crystal & symmetry & system & theory & remark & result \\
\hline
Ga2Ir3Ta & P4/mmm, No. 123 & at a pressure of 5 GPa & GGA-PBEsol & - & density of states within about 0.2 eV of the Fermi energy 0.271 states/eV per atom; shear modulus (VRH average) 122.7 GPa; E_VRH 322.7 GPa; single-crystal elastic constant C12 166.7 GPa; single-crystal elastic constant C13 226.1 GPa; single-crystal elastic constant C33 409.3 GPa \\
Ba2HfGeO6 & P4/mmm & - & GGA-PBEsol & - & lattice parameter a 4.081 Å; unit-cell parameter c 7.906 Å; calculated density 7.842 g/cm^3; average nearest-neighbour interatomic distance 2.132 Å; min. O–1NN distance 1.855 Å; distance from O to its farthest first-shell neighbor 2.040 Å \\
Co2IrW & Cmcm, No. 63 & ε_biax = -0.8% in the (010) plane & PET-OMat-S (machine-learned potential) & - & energy relative to the unstrained structure 2.922 meV atom⁻¹; average of the two in-plane principal stresses (tension taken as positive) -4.680 GPa \\
B2 AlTi & - & - & AM05 & - & density of states within about 0.2 eV of the Fermi energy 1.168 states/eV per atom; average v_F 2.727 10⁵ m/s \\
C6Cl2N4S2 & P2_1/c, No. 14 & at a pressure of 2 GPa & rVV10 & - & directional harmonic mean hole mass ⟨1/m_h*⟩⁻¹ 2.956 mₑ \\
HgMg2Sn2Te5 & Cm, No. 8 & - & PET-OMAD-S (machine-learned potential) & - & B_0 47 GPa \\
Hf2V3Cu & R-3m & - & MACE-MPA-0 (machine-learned potential) & - & B_0 122 GPa \\
AlGaTe2 & Cm, No. 8 & - & LDA & doubtful & electron effective mass m* 0.27 mₑ \\